With r²SCAN, we obtain for an ordered alloy with Sn on 1 of 8 In sites in InP (F-43m) (neutral In7SnP8 cell of symmetry F-43m, in tension along [111], other stresses relaxed) a deformation energy ΔE at 1% strain in tension of 0.5 meV/atom, a deformation energy ΔE at 2.5% strain in tension of 3.5 meV/atom, a deformation energy ΔE at 5% strain in tension of 15.2 meV/atom, a deformation energy ΔE at 7.5% strain in tension of 35.3 meV/atom, a deformation energy ΔE at 10% strain in tension of 63.4 meV/atom and a deformation energy ΔE at 12.5% strain in tension of 98.1 meV/atom.
With r²SCAN, we obtain for Ni3Si (Pm-3m) (L1_2 structure, uniaxial tension along [100], all other stress components relaxed) (remark: run without spin, though a magnetic state lies lower at the highest stress) a deformation energy ΔE at 1% strain in tension of 0.9 meV/atom and a deformation energy ΔE at 2.5% strain in tension of 4.8 meV/atom.
Calculations on SnO2 (P4_2/mnm) (rutile-type structure, shear on (001) along [010], other stresses relaxed) with r²SCAN yield a strain energy at 21% shear strain of 158.8 meV/atom, a strain energy at 24.5% shear strain of 213.3 meV/atom, a strain energy at 28% shear strain of 274.8 meV/atom, a strain energy at 31.5% shear strain of 344.0 meV/atom, a strain energy at 35% shear strain of 431.9 meV/atom and a strain energy at 35.9% shear strain of 462.7 meV/atom.
Calculations on SiO2 (P4_12_12) (α-cristobalite, uniaxial tension along [100], other stresses relaxed) with r²SCAN yield a deformation energy ΔE at 1% strain in tension of 0.2 meV/atom, a deformation energy ΔE at 2.5% strain in tension of 1.5 meV/atom, a deformation energy ΔE at 5% strain in tension of 6.0 meV/atom, a deformation energy ΔE at 6.2% strain in tension of 9.4 meV/atom, a deformation energy ΔE at 6.9% strain in tension of 11.4 meV/atom and a deformation energy ΔE at 7.5% strain in tension of 13.5 meV/atom.
Calculations on an ordered substitutional alloy with Al occupying 1/16 of the Ru sites in Ru (P6_3/mmc) (neutral Ru15Al supercell, space group P-6m2, uniaxial tension along [0001], all other stress components relaxed) with r²SCAN (remark: run without spin, though a magnetic state lies lower at the highest stress) yield a deformation energy ΔE at 15% strain in tension of 299.2 meV/atom and a deformation energy ΔE at 17.5% strain in tension of 363.2 meV/atom.
With r²SCAN, we obtain for MgF2 (P4_2/mnm) (rutile type, tensile loading in the [001] direction, transverse and shear stresses relaxed) a deformation energy ΔE at 15% strain in tension of 101.6 meV/atom and a deformation energy ΔE at 17.5% strain in tension of 132.0 meV/atom.
Calculations on WSe2 (P6_3/mmc) (polytype 2H, shear plane (0001), shear direction [2-1-10], other σij = 0) with r2SCAN+rVV10 yield a strain energy at 8.8% shear strain of 5.5 meV/atom and a strain energy at 10.5% shear strain of 6.8 meV/atom.
With r²SCAN, we obtain for Mo3Si (Pm-3n) (Cr3Si-type structure, in shear on (011) along [100], other stresses relaxed) (remark: past the first instability in r2SCAN) a strain energy at 28% shear strain of 365.7 meV/atom, a strain energy at 29.7% shear strain of 401.9 meV/atom, a strain energy at 31.5% shear strain of 440.7 meV/atom and a strain energy at 35% shear strain of 513.1 meV/atom.
With r²SCAN, we obtain for RhSi (P213) (B20 structure, in shear on (001) along [110], other stresses relaxed) a strain energy at 20.1% shear strain of 145.7 meV/atom, a strain energy at 21% shear strain of 156.5 meV/atom, a strain energy at 21.9% shear strain of 167.5 meV/atom, a strain energy at 22.8% shear strain of 178.0 meV/atom and a strain energy at 24.5% shear strain of 197.6 meV/atom.
Calculations on Ru2Al3 (I4/mmm) (structure type Os2Al3, shear plane (001), shear direction [010], other σij = 0) with r²SCAN yield a strain energy at 21% shear strain of 199.7 meV/atom, a strain energy at 22.9% shear strain of 229.3 meV/atom, a strain energy at 24.5% shear strain of 253.2 meV/atom, a strain energy at 26.2% shear strain of 279.2 meV/atom and a strain energy at 28% shear strain of 303.7 meV/atom.
With r²SCAN, we obtain for CaO (Fm-3m) (in tension along [110], other stresses relaxed) a deformation energy ΔE at 15% strain in tension of 145.4 meV/atom.
With r²SCAN, we obtain for AuSn (P6_3/mmc) (structure type NiAs, shear plane (0001), shear direction [1-100], other σij = 0) a strain energy at 14% shear strain of 32.9 meV/atom and a strain energy at 17.5% shear strain of 45.0 meV/atom.